Computed values

Within r2SCAN on HSE06 geometries, B on C's site next to interstitial H in 4H-SiC (space group P63mc) (4H polytype, charge -1, spin 1/2, on the quasi-cubic site of C, about Cs symmetry, nucleus: C with 4 Si at 1.87 to 1.89 Å, 3.44 Å from the atom with the most spin) (remark: this charge is never the stable one; in a test radical the isotropic part was over 25% off the all-electron value) is found to have an isotropic ¹³C hyperfine coupling constant of 34.1 MHz and a b(¹³C) (where A∥ = a + 2b) of 2.27 MHz.

Within DD-PBE0 on HSE06 geometries, N on C's site next to a vacancy of C in C (space group Fd-3m) (charge -2, spin 1/2, about Cs symmetry, nucleus: C with 3 C at 1.48 to 1.51 Å, with the most spin, mean of 2 alike) is found to have an isotropic ¹³C hyperfine coupling constant of 216 MHz, a b(¹³C) (where A∥ = a + 2b) of 40.9 MHz and a local spin population from Voronoi analysis of 0.384 electrons.